Simulation summary

amorphous oxide of Ga and Zn in the atomic ratio 1:2, Zn atom (bonded to 4 O; 3.68 Å from the defect) at an O vacancy (charge +2; the missing O was bonded to 1 Ga and 3 Zn; nearest metals Ga at 2.1 Å, Zn at 2.3 Å, Zn at 2.4 Å, Zn at 2.5 Å and Zn at 3.2 Å) by HSE06 on r²SCAN geometries (remark: such values missed their lab check; a learned potential made the glass) -> C_Q (e²qQ/h) of ⁶⁷Zn 20.3 MHz
amorphous oxide of In and Zn in the atomic ratio 1:5, Zn atom (bonded to 4 O at 1.88 to 2.12 Å), sample 3, generated by quenching, no defect introduced by r²SCAN with semicore states (remark: such values missed their lab check; a learned potential made the glass) -> C_Q (e²qQ/h) of ⁶⁷Zn 40.7 MHz
amorphous In-Zn oxide (In:Zn = 2:1), Zn atom (bonded to 4 O; 3.53 Å from the defect) at an O vacancy holding one H (charge +1; as H on metal; the missing O was bonded to 3 In; nearest metals In at 1.7 Å, In at 2.0 Å, In at 3.3 Å, Zn at 3.5 Å and In at 3.6 Å) by DFT-r2SCAN (remark: such values missed their lab check; a learned potential made the glass; includes a lasting rearrangement of the glass) -> C_Q (e²qQ/h) of ⁶⁷Zn 6.9 MHz, η (EFG) 0.69
amorphous oxide of Ga and Zn in the atomic ratio 1:5, Zn atom (bonded to 4 O at 1.94 to 2.00 Å) (the 2nd highest in coupling of 3 such), sample 7, generated by quenching, no defect introduced by r²SCAN with semicore states (remark: such values missed their lab check; a learned potential made the glass) -> C_Q (e²qQ/h) of ⁶⁷Zn 9.2 MHz
a-InGaZnO (In:Ga:Zn = 5:1:6), Zn atom (bonded to 6 O; 3.68 Å from the defect) at an O vacancy (charge 0; the missing O was bonded to 1 In, 1 Ga and 2 Zn; nearest metals Ga at 1.4 Å, Zn at 1.6 Å, Zn at 1.7 Å, In at 2.7 Å and Zn at 3.3 Å) by LAK on r²SCAN geometries (remark: such values missed their lab check; a learned potential made the glass) -> C_Q (e²qQ/h) of ⁶⁷Zn -18.0 MHz
amorphous In-Ga-Zn oxide (In:Ga:Zn = 1:2:1), Zn atom (bonded to 4 O; 3.89 Å from the defect) at an O vacancy (charge 0; the missing O was bonded to 1 In, 1 Ga and 1 Zn; nearest metals Ga at 1.6 Å, Zn at 1.8 Å, In at 2.5 Å, Zn at 3.2 Å and Ga at 3.3 Å) by DFT-r2SCAN (remark: such values missed their lab check; a learned potential made the glass) -> C_Q (e²qQ/h) of ⁶⁷Zn 24.0 MHz, η (EFG) 0.22
amorphous oxide of In and Zn in the atomic ratio 1:1, Zn atom (bonded to 4 O; to 5 O without the defect; 3.10 Å from the defect) at interstitial H (charge -1; as a hydroxyl; nearest metals Zn at 2.3 Å, In at 2.5 Å, Zn at 2.5 Å, Zn at 2.7 Å and In at 3.0 Å) by LAK on r²SCAN geometries (remark: such values missed their lab check; a learned potential made the glass; it may ionize in a larger cell; metals trap two of the electrons, and in HSE06 such forms are almost never as stable as charge +1; includes a lasting rearrangement of the glass) -> C_Q (e²qQ/h) of ⁶⁷Zn 29.0 MHz
a-InGaZnO (In:Ga:Zn = 1:1:2), Zn atom (bonded to 4 O; 3.66 Å from the defect) at interstitial H (charge -1; as H on metal; nearest metals Zn at 1.6 Å, Ga at 1.7 Å, Ga at 3.5 Å, In at 3.5 Å and In at 3.6 Å) by HSE06 on r²SCAN geometries (remark: such values missed their lab check; a learned potential made the glass; usually not the lowest form at this charge) -> C_Q (e²qQ/h) of ⁶⁷Zn 37.4 MHz
amorphous oxide of Ga and Zn in the atomic ratio 1:1, Zn atom (bonded to 5 O; 3.96 Å from the defect) at an O vacancy (charge 0; the missing O was bonded to 1 Ga and 3 Zn; nearest metals Zn at 1.5 Å, Zn at 1.6 Å, Zn at 1.9 Å, Ga at 1.9 Å and Zn at 3.7 Å) by DFT-r2SCAN (remark: such values missed their lab check; a learned potential made the glass) -> C_Q (e²qQ/h) of ⁶⁷Zn -22.7 MHz, η (EFG) 0.88
amorphous InGaZnO4 (cooled at 3 K/ps), Zn atom (neighbours O at 1.91, 1.97 and 2.05 Å; H at 1.87 Å; nearest metal Zn at 3.12 Å; 1.87 Å from the defect) at an O vacancy holding one H (charge +1; as H on metal; the missing O was bonded to 2 In and 2 Zn; nearest metals Zn at 1.9 Å, In at 2.0 Å, Zn at 2.3 Å, In at 2.4 Å and Ga at 3.4 Å) by DFT-r2SCAN (remark: such values missed their lab check; a learned potential made the glass) -> C_Q (e²qQ/h) of ⁶⁷Zn -25.7 MHz, η (EFG) 0.42
amorphous oxide of In and Zn in the atomic ratio 1:2, Zn atom (bonded to 4 O; 3.62 Å from the defect) at an O vacancy holding one H (charge -1; as H on metal; the missing O was bonded to 3 In and 2 Zn; nearest metals In at 1.8 Å, Zn at 2.1 Å, In at 2.3 Å, In at 2.8 Å and Zn at 2.9 Å) by LAK on r²SCAN geometries (remark: such values missed their lab check; a learned potential made the glass; it may ionize in a larger cell; metals trap two of the electrons, and in HSE06 such forms are almost never as stable as charge +1; the sign means little, as η is near 1) -> C_Q (e²qQ/h) of ⁶⁷Zn 5.5 MHz
amorphous oxide of Ga and Zn in the atomic ratio 2:1, Zn atom (bonded to 4 O; 2.62 Å from the defect) at interstitial H (charge +1; as a hydroxyl; nearest metals Ga at 2.4 Å, Zn at 2.5 Å, Zn at 2.6 Å, Ga at 2.8 Å and Ga at 3.1 Å) by DFT-r2SCAN (remark: such values missed their lab check; a learned potential made the glass) -> C_Q (e²qQ/h) of ⁶⁷Zn 20.8 MHz, η (EFG) 0.73